At the r²SCAN-D4//PBE0-D3(BJ) level, gaseous [CoBr2]2 (remark: a ground state's spin is unsure) shows an energy of the septet relative to the singlet of 5.3 kJ/mol.